First-principles data

| Formula | System | Theory | Remark | Transition level below conduction band (0/-2) [eV] |
|---|---|---|---|---|
| oxygen interstitial (O_i) in low-density amorphous InGaZnO<sub>4</sub>, density 5.53 g/cc | at a site where it rests at charge 0 as a peroxide ion, with O bonded to Ga at 1.86 Å, and O bonded to Zn at 2.12 Å, Zn at 2.14 Å, In at 2.22 Å | r²SCAN | a learned potential made the glass; not checked against measurements, and a related check on crystals missed; the RPA puts such levels lower in energy; one site in one model | 0.54 |